Task: estimate the HSE06-D3(BJ)//r2SCAN+rVV10 result for the reaction N-H* + N-Ta(NMe2)4* → (N)2Ta(NMe2)3* + HNMe2 (later ligand exchange; following N-H* + Ta(NMe2)5 → N-Ta(NMe2)4* + HNMe2; the grafted Ta is bonded to one NH of the surface) on β-phase Si3N4(0001) at coverages of 6.0 NH2 nm⁻² and 6.0 NH nm⁻² (lateral cell size 1.50 nm²) (remark: not checked against measurements; may be largely strain).
Answer: reaction energy ΔE with the products at infinite separation 0.92 eV, energy change to the adsorbed products, before desorption 0.66 eV and desorption energy of the gaseous byproduct 0.26 eV

Task: estimate the r2SCAN+rVV10//rev-vdW-DF2 result for the reaction Ru(Me-amd)2(CO)2* + H* → Ru(Me-amd)(CO)2* + HMe-amd* on Al/Ru-terminated RuAl(110) (HMe-amd: N,N'-dimethylacetamidine, Me-amd: N,N'-dimethylacetamidinate) (remark: this method puts whole depositions too far uphill; the slab's lower magnetic state isn't used).
Answer: reaction energy at infinite separation of the adsorbed species -0.21 eV

Task: estimate the r2SCAN+rVV10//rev-vdW-DF2 result for the reaction CH3OH* → CH3* + OH* on Ru(10-15) precovered with 1.2 dmpd per nm² (1.69 nm² cell, dmpd: 2,4-dimethylpentadienyl) (remark: not checked against measurements).
Answer: reaction energy at infinite separation of the adsorbed species -1.25 eV

Q: What does optB88-vdW//rev-vdW-DF2 give for CCHC* → CHC* + C* on O-precovered Rh(211) (19.7 O/nm²) (lateral cell area: 1.07 nm²) (remark: not checked against measurements; the surface itself rearranges; the layer rearranges into a higher form than its reference, and a lower one may exist; an adsorbed state may be short-lived; may include a further rebuilding of the surface)?
A: The reaction energy at infinite separation of the adsorbed species is 0.61 eV.

Task: estimate the r2SCAN+rVV10//rev-vdW-DF2 result for the reaction Hf(NH2)Cp2Cl* → HfCp2Cl* + NH2* on Hf/N-terminated HfN(100) (remark: this method puts whole depositions too far uphill).
Answer: reaction energy at infinite separation of the adsorbed species 0.42 eV

Q: What does RPBE//rev-vdW-DF2 give for the dissociation of adsorbed AlH(CH3)2 into adsorbed AlH(CH3) and CH3 on mixed Al/Rh-terminated RhAl(110) precovered with 15.8 aluminum atoms per nm² (lateral cell area: 1.01 nm²) (remark: this method puts whole depositions too far uphill; the surface itself rearranges; an adsorbed state may be short-lived)?
A: The reaction energy at infinite separation of the adsorbed species is -0.22 eV.

Q: What does RPBE//rev-vdW-DF2 give for the reaction C2H5* → C2H4* + H* on Al-terminated Ni2Al3(10-11) (remark: not checked against measurements)?
A: The reaction energy at infinite separation of the adsorbed species is -0.14 eV.

Task: estimate the RPBE//rev-vdW-DF2 result for the surface reaction IrH(PF3)4_ads → Ir(PF3)4_ads + H_ads on Ir(111) with 3.7 × 10¹⁴ cm⁻² of preadsorbed N (lateral cell area: 1.61 nm²) (remark: this method puts whole depositions too far uphill; an adsorbed state may be short-lived).
Answer: reaction energy at infinite separation of the adsorbed species 0.54 eV